First-principles data

gaseous Pd(PMe3)3 was studied in PBE0-D3(BJ), where its Pd-P distance (centre to ligand) equals 2.288 Å, its intrinsic atomic orbital charge on the central Pd equals -0.12 e and its Bader charge on the central Pd equals -0.32 e.
Within PBE0-D3(BJ), gaseous Pd(PF3)3 is found to have a Pd-P distance (centre to ligand) of 2.248 Å, an intrinsic atomic orbital charge on the central Pd of -0.03 e and a Bader charge on the central Pd of -0.14 e.